CrCa2N3 in P-1, No. 2, (010) surface, terminated by Ca over N; r²SCAN (remark: The ionisation energy lies outside the usual range, so it may be wrong); surface energy σ: 1.2 J m-2
tetragonal iron hemiboride in I4/mcm, No. 140, (100) surface, terminated by a half-occupied layer of B over Fe; r²SCAN; surface energy σ: 3.0 J m-2
GaPtPdSc in F-43m, No. 216, (110) surface, terminated by GaPtPdSc over GaPtPdSc; r²SCAN; surface energy σ: 1.2 J m-2
scandium(III) fluoride (ScF3) in P6/mmm, No. 191, (10-10) surface, terminated by a half-occupied layer of ScF over 2 F; r²SCAN; surface energy σ: 0.4 J m-2
Ba2O in P4/nmm, No. 129, (100) surface, terminated by Ba2O over Ba2O; r²SCAN+rVV10; surface energy σ: 0.4 J m-2
ZnLaPO in P4/nmm, No. 129, (101) surface, terminated by La over ZnO; r²SCAN; surface energy σ: 0.9 J m-2
bismuth octaborate (Bi2B8O15) in P-1, No. 2, (001) surface, terminated by O over BiB2O2; r²SCAN; surface energy σ: 0.5 J m-2
MnBaSbF in P4/nmm, No. 129, (102) surface, terminated by MnF over Sb; r²SCAN+rVV10; surface energy σ: 0.7 J m-2